First-principles data

PBEsol+SOC run on tetragonal LuNiC2 (P4/nmm, No. 129) finished: N(E) within ~0.2 eV of EF = 0.418 states/eV per atom